First-principles data

r2SCAN predicts that Lu₂Ni₂I [P6₃/mmc, no. 194] has a bulk modulus of 58 GPa.

r2SCAN gives Y2GaHf3N3 [Cmcm] a bulk modulus of 164 GPa.

r2SCAN predicts that strontium metaniobate (SrNb₂O₆) [P3̄1m, no. 162] has a bulk modulus of 102 GPa.

r²SCAN+rVV10 gives K₃Sc₄Te₈ [R3̄m, no. 166] a bulk modulus of 30 GPa.

r2SCAN predicts that Y₃Zr₂Sn₂Sb [Cmcm, no. 63] has a bulk modulus of 84 GPa.

r2SCAN gives La₆Nd₄Ir₂₃ [C2/m, no. 12] a bulk modulus of 192 GPa.

r2SCAN gives Ba₂ZrNbO₆ [R3, no. 146] a bulk modulus of 128 GPa.

r2SCAN gives LaB₇C₃N₄ [P6₃/m, no. 176] a bulk modulus of 127 GPa.